Simulation summary

Crystal; Space group; Theory; low-frequency dielectric constant
MgAs2O4; C2/m; DFT (PBEsol); 13.4